DFT results

Crystal & Case & Method & Remark & RA_doped − RA_clean [fΩ m²] & RA [fΩ m²] & Mean electron reflectance [%] & Landauer conductance per unit area [×10¹⁵ S/m²] \\
\hline
Ru-decorated Σ9 (114)[1-10] symmetric tilt grain boundary in bcc W & on W sites, solute coverage 1.17 atoms/nm² & PBEsol+SOC + Landauer transport & the same calculation in r2SCAN missed its lab check on pure metals' clean boundaries; may not be converged & 0.030 & 1.62 & 56.7 & 0.3492 \\
Cl at the Σ5 (001) twist grain boundary in fcc Ir & substituting for Ir, 2.71 solute atoms per nm² & r2SCAN + Landauer transport & this method missed its lab check on pure metals' clean boundaries; may not be converged & 0.154 & 0.758 & 60.6 & 0.7989 \\